DFT results

r²SCAN predicts that ZrNi5 in Cmmm, #65 (+1.6% uniaxial strain along [010]) has a first-shell Zr bond distance (max.) of 2.645 angstrom and a mean transverse strain ε_trans of -0.612 %.
r²SCAN gives SrZrAs2O8 in C2/m, #12 (at 12 GPa) a first-shell Zr bond distance (max.) of 2.086 angstrom and a volumetric strain of -16.79 %.
r²SCAN predicts that ZrSi2 in Cmcm, #63 (-3% biaxial strain in the (001) plane) has a first-shell Zr bond distance (max.) of 2.888 angstrom and a lattice strain perpendicular to the (001) planes of 1.665 %.
r²SCAN predicts that ZrCoZn in Cmcm, #63 has a first-shell Zr bond distance (max.) of 3.324 angstrom.
r²SCAN gives SrZrSi2O7 in C2, #5 (+1% biaxial strain in the (001) plane) a first-shell Zr bond distance (max.) of 2.161 angstrom and a lattice strain perpendicular to the (001) planes of -1.046 %.
r²SCAN gives HfZrPt2Ga4 in Amm2, #38 a first-shell Zr bond distance (max.) of 3.563 angstrom.
r2SCAN+D3(BJ) predicts that ZrTi2SnS8 in P2/m (+1.5% biaxial strain in the (001) plane) has a first-shell Zr bond distance (max.) of 2.589 angstrom and a lattice strain perpendicular to the (001) planes of -0.864 %.
r2SCAN+D3(BJ) gives Zr3S3SeTe2 in Cm, #8 (-3% biaxial strain in the (001) plane) a first-shell Zr bond distance (max.) of 2.931 angstrom and a lattice strain perpendicular to the (001) planes of 1.363 %.